r2SCAN gives Ti$_3$MoAl$_2$ in P$\bar{3}$m1 (-0.75% strain applied along the [0001] axis) an average Poisson strain of 0.146 %.
r2SCAN gives ordered CdS$_{0.4}$Se$_{0.6}$ in I4/mmm (-3.6% strain applied along the [001] axis) an average Poisson strain of 1.130 %.